Calculated properties

crystal  system  theory  shortest interfacial C–Ir bond, adsorbate C to surface Ir [Å]  shortest interfacial N–Ir bond, adsorbate N to surface Ir [Å]  length of the C–H bond in the adsorbed state [Å]  length of the C–N bond in the adsorbed state [Å]  length of the N–H bond in the adsorbed state [Å]
CHNH2 adsorbed on Ir(111) precovered with 9.7 F per nm²  1.03 nm² cell  rev-vdW-DF2  2.08  2.09  1.10  1.46  1.04